1. bare Rh(111) slab, surface Rh atom (bonded to 9 Rh, and to F of the adsorbate; level with the adsorbate-free surface's top heavy atom; one of 5 alike) beside reacted SF6 (split into F3S (on Rh) and 3 × F (on Rh)), at a coverage of 1.01/nm²: r2SCAN ΔSCF on r2SCAN+rVV10 geometries (remark: its lab check passed, but had no case like this; other products may be lower) Rh 3d5/2 XPS peak position on a Fermi-referenced binding-energy scale calibrated with one measured line 306.85 eV, Rh 3d5/2 binding energy shift relative to the substrate peak -0.37 eV, Rh 3d5/2 initial-state shift vs. the substrate line -0.38 eV, Rh 3d5/2 core-level shift from the substrate line (final-state part only) 0.01 eV